Q: What does VASP (PBE, half hole) give for H2N–Si–Si–Cl dimers?
A: The Si 2p core-level shift of the left atom is 0.59 eV and the Si 2p chemical shift for the right-hand atom is 0.83 eV.